DFT results

r2SCAN-D4/SMD//B3LYP-D4 with no outer waters and a literature proton hydration energy gives the loss of H⁺ from [Mn(OH)2(H2O)4]⁺ to give [Mn(OH)3(H2O)3] in water (remark: the same calculation in ωB97M-V/SMD missed its lab check; the method's mean absolute error on like measurements is 4.0 log units) an acid ionization constant (pK_a) at 25 °C of 3.9.